Computed values

compound  system  method  remark  formation plus migration energy for long-range diffusion, from the lowest-energy site, charge state +1 [eV]
H_i in low-density a-InGaZnO4 (ρ = 5.53 g/cm³)  number of atoms: 168, sample index: 1, Fermi level: CBM, reference: ½H2  HSE06  a learned potential made the glass; the activation energy is too high, to judge by measurements  0.39